First-principles data

[r2SCAN+rVV10] vacuum-separated Hf0.5Zr0.5O2 (111) slab containing 5 cation planes and constructed from the non-centrosymmetric orthorhombic structure (space group Pca2_1), polar axis c, Hf and Zr in alternate planes, at -1.5% biaxial strain, with 1 × (OH⁻ added on the positive face and H⁺ added on the negative face) per 44 Å² cell (remark: not checked against measurements): surface formation energy (mean of both faces, relative to the equally strained crystal and free H2O at 0 K) = 1.13 J m-2, energy relative to the bulk monoclinic (P21/c) phase without strain and free H2O at 0 K = 369.7 meV per cation, E_rel of the parent bulk at equal strain (ref. unstrained bulk m-phase, P21/c) = 58.1 meV per cation, ΔE_rxn per pair of charges added to the faces (clean-slab reference, H2O consumed, exothermic if negative) = -2.629 eV
[PBEsol on r2SCAN+rVV10 geometries] vacuum-separated HfO2 (110) slab containing 8 cation planes and constructed from the non-centrosymmetric orthorhombic structure (space group Pca2_1), polar axis ∥ c, surface O-to-F exchange (2 F per O) at a coverage of 2 exchanged O per 36 Å² on each face (remark: not checked against measurements): surface formation energy (mean of both faces, relative to the crystal and free HF and H2O at 0 K) = -0.41 J m-2, total energy referenced to the monoclinic (P21/c) bulk crystal and isolated HF and H2O at T = 0 K = -55.2 meV per cation, bulk energy difference ΔE, parent phase minus monoclinic (P21/c) phase = 60.0 meV per cation, ΔE_rxn per O exchanged for 2 F (clean-slab reference, HF consumed, H2O formed, negative if favored) = -2.376 eV, magnitude of the vacuum-level step across the film = 0.01 eV
[HSE06 on r2SCAN+rVV10 geometries] freestanding ZrO2 membrane with (110) faces and 8 cation layers, derived from the monoclinic P21/c polymorph, under -1.5% biaxial strain, clean surfaces (remark: not checked against measurements): surface formation energy (mean of both faces, relative to the equally strained crystal) = 1.42 J m-2, excess energy over the strain-free bulk monoclinic polymorph (P21/c) = 434.7 meV per cation, E_rel of the parent bulk at equal strain (ref. unstrained bulk m-phase, P21/c) = 19.4 meV per cation, magnitude of the vacuum-level step across the film = 0.00 eV